Simulation summary

Crystal	Case	Method	Remark	Result
In2O3 (amorphous)	In atom (bonded to 5 O; 3.02 Å from the defect) at an O vacancy (charge +2; the missing O was bonded to 4 In; nearest metals In at 2.1 Å, In at 2.1 Å, In at 2.6 Å, In at 3.0 Å and In at 3.5 Å)	HSE06 on r2SCAN geometries	such values missed their lab check, which had only other elements; a learned potential made the glass	indium-115 quadrupolar coupling C_Q -393 MHz
non-crystalline In–Ga–Zn oxide with [In]:[Ga]:[Zn] = 2:1:3	In atom (bonded to 5 O; 2.72 Å from the defect) at an O vacancy holding two H (charge +2; as one H on metal and a hydroxyl; the missing O was bonded to 1 Ga and 3 Zn; nearest metals Zn at 1.9 Å, Zn at 2.0 Å, Zn at 2.3 Å, Ga at 3.1 Å and Zn at 3.4 Å)	r²SCAN	such values missed their lab check, which had only other elements; a learned potential made the glass	indium-115 quadrupolar coupling C_Q 236 MHz; quadrupolar asymmetry parameter ηQ 0.67